Calculated properties

r2SCAN meta-GGA run on NbTa2C2 [C2/c, No. 15] finished: λ = 0.388, electron mean free path λ (300 K) = 7.507 nm
HSE06 hybrid DFT run on stannite SnHgCu2Se4 finished: calculated band-gap energy = 0.32 eV; vs lab value: band gap = 0.17 eV (tetragonal)
GGA-PBEsol run on YTiNbIr2 [I-4m2] (remark: without LO-TO splitting) finished: highest Γ-point phonon frequency = 287 cm^-1
PET-MAD-S 1.6 (machine-learned potential) run on ordered Hf0.5Ti0.5Ta4Mo [P-1, No. 2] finished: G_VRH = 52.69 GPa, VRH Young's modulus = 141.0 GPa, highest Γ-point phonon frequency of the simulation cell = 212.2 cm^-1, ΔE_mix vs. C2/m TiTa4Mo and C2/m HfTa4Mo = 4.424 meV atom⁻¹, Poisson's ratio (Voigt–Reuss–Hill average) = 0.338, longitudinal wave speed cL in a polycrystal = 3.868 km s⁻¹
HSE06 hybrid DFT run on Sm6Zn2CuAl3 [Cmmm] finished: mean density of states in a window of roughly ±0.4 eV centred on EF = 0.966 states/eV per atom, electron spin polarization in an energy window around EF = 47.86 %, largest on-site spin moment = 5.506 μB
r2SCAN meta-GGA run on BiCuMgK3O6 [C2, No. 5] finished: enthalpy of formation = -1.53 eV per atom
r2SCAN+D3(BJ) run on ordered ScSi0.5Ge0.5Se3 [R3, No. 146] finished: mean atomic volume = 24.5 Å³/atom
r2SCAN meta-GGA run on 211 MAX phase vanadium aluminum carbide, (10-10) in-plane biaxial strain of -0.5% finished: mean density of states in a window of roughly ±0.2 eV centred on EF = 0.538 states/eV per atom, ΔE vs. the undeformed cell = 0.717 meV atom⁻¹, average of the two in-plane principal stresses (tension taken as positive) = -2.036 GPa
HSE12 run on ordered Hf2Ge0.5Si0.5 [I422, No. 97] finished: mean density of states in a window of roughly ±0.2 eV centred on EF = 0.322 states/eV per atom
GGA-PBEsol run on Zr3Co4Ge4 [Immm], -1.6% biaxial strain in the (001) plane (remark: without LO-TO splitting) finished: highest Γ-point phonon frequency = 323 cm^-1
HSE06 hybrid DFT run on In2Y2BN5 [R-3m, No. 166] finished: calculated minimum direct energy gap = 1.799 eV
HISS run on InPt2Sc [Cmcm, No. 63] finished: calculated band-gap energy = 0.00 eV
r2SCAN+SOC run on NbTa5N6 [P-6, No. 174] finished: enthalpy of formation = -1.35 eV per atom
GGA-PBEsol run on ZrNi2Cu3 [P6/mmm] (remark: without LO-TO splitting) finished: highest Γ-point phonon frequency = 370 cm^-1
GGA-PBEsol run on Ag5Cd [P4/mmm, No. 123] finished: intrinsic resistivity at 300 K = 2.7 μΩ·cm
GGA-PBEsol run on MgNaAsO4 [I-4, No. 82] finished: bulk modulus = 45 GPa
BEEF-vdW run on Al4Co5Ge [P4/mmm, No. 123] finished: magnetic moment = 0.14 Bohr magnetons per atom
optB88-vdW run on ordered SnS0.5Se1.5 [C2, No. 5] finished: me* = 0.25 m₀
SOGGA11 run on ZrRu2Sn [Fm-3m] finished: calculated band-gap energy = 0.00 eV
PET-OMat-S (machine-learned potential) run on Y3As2Bi [P-3m1, No. 164], +1.6% biaxial (0001) strain at constant perpendicular cell length finished: ΔE vs. the undeformed cell = 6.051 meV atom⁻¹, average of the two in-plane principal stresses (tension taken as positive) = 2.192 GPa
PET-MAD-S 1.6 (machine-learned potential) run on Al3As2Sb [Pmn2_1, No. 31] (remark: without LO-TO splitting) finished: highest Γ-point phonon frequency = 370 cm^-1
PET-OMAD-S (machine-learned potential) run on ordered Cd0.75Zn0.25S0.5Te0.5 [R3m, No. 160] (remark: without LO-TO splitting) finished: highest Γ-point phonon frequency = 305 cm^-1
GGA-PBEsol run on MgLiNaS2 [P3m1, No. 156] finished: G_VRH = 21.83 GPa, VRH Young's modulus = 55.02 GPa, single-crystal elastic constant C11 = 78.69 GPa, single-crystal elastic constant C12 = 31.88 GPa, single-crystal elastic constant C13 = 20.13 GPa
PET-OMat-S (machine-learned potential) run on Cu2Ru3AlCo2 [I4mm, No. 107] finished: enthalpy of formation = 0.05 eV per atom